DFT results

r2SCAN gives Ca₃Ru in R3̄m a volume of 35.8 Å³ per atom.

r2SCAN+rVV10 predicts that GeO in C2/m (spin polarization neglected) has a volume of 15.9 Å³ per atom.

r2SCAN+U predicts that CaFeRuO₄ in Pnma has a volume of 12.8 Å³ per atom.

r2SCAN+rVV10 gives HgInSbTe in R3m a volume of 35.3 Å³ per atom.